Simulation summary

compound	system	method	remark	intrinsic activation energy (relative to the adsorbed reactant) [eV]	relative energy of the transition state, with the separated reactants as zero [eV]	reverse activation energy [eV]	effective barrier, defined as the largest rise from any state to a later state [eV]
amorphous SiO2 with 4.1 F per nm²	etch step (*O)2SiF2 + Cl2(g) → (*O)SiClF2 + *OCl (Cl2 breaking the Si-O back bond; once the site has reacted with 1 HF), at a site where one Si atom starts bonded to F at 1.56, F at 1.57, O at 1.60, O at 1.60 Å, 1.45 nm² cell	RPBE//r2SCAN+rVV10	r2SCAN+rVV10 missed its lab check on barriers; a lower path may exist; one patch of a glass that a learned potential made; one site of one small amorphous model; the surface is metastable, as it has a lower form	3.56	3.82	1.69	3.82